Calculated properties

the second transition state in the aqueous cleavage of the Sn-O bond of Sn(OH)3-OSi(OH)3 (a cluster model of a silicate of Sn) by H2O2 (keeping its O-O bond) (3 further explicit waters, etchant at 1 mol/L, a path on which the metal first binds the new group; at this point: 2 H transfers) was studied in ωB97M-V/SMD//B3LYP-D4, where its Wiberg bond order (WBO) of the tin–oxygen bond to the leaving group equals 0.39, its IAO-derived charge of the tin center equals 1.93 e and its IAO charge on the leaving O equals -0.97 e.

O vacancy in the vicinity of the a-InGaZnO4/a-Al2O3 interface (0.4 Å into the amorphous Al2O3 from interface 2) was studied in TASK (remark: one site in one model; shallow levels aren't counted; includes a wider rearrangement of the stack; a lower structure may be missing), where its charge state stable throughout the band gap of amorphous InGaZnO4 equals 2 e.

a free-standing ZrO2 slab (parent phase: monoclinic P21/c, orientation: (-101), cation layers: 8) (bare) was studied in r²SCAN+rVV10 (remark: not checked against measurements), where its mean metal–ligand bond distance ⟨d⟩ in metal layer 1 numbered from the surface and averaged over the two faces equals 2.044 Å, its mean metal–ligand bond distance ⟨d⟩ in metal layer 2 numbered from the surface and averaged over the two faces equals 2.140 Å, its mean metal–ligand bond distance ⟨d⟩ in metal layer 3 numbered from the surface and averaged over the two faces equals 2.162 Å and its mean metal–ligand bond distance ⟨d⟩ in metal layer 4 numbered from the surface and averaged over the two faces equals 2.141 Å.

Within ωB97M-V//r²SCAN+rVV10, the reaction O-H* + HfI4 → O-HfI3* + HI on amorphous HfO2 with 6.7 OH/nm² (1.19 nm² cell) (remark: r2SCAN+rVV10 missed its lab check on barriers; one patch of a glass that a learned potential made) is found to have an activation barrier relative to the adsorbed state of 0.98 eV and a TS energy relative to separated reactants of -2.26 eV.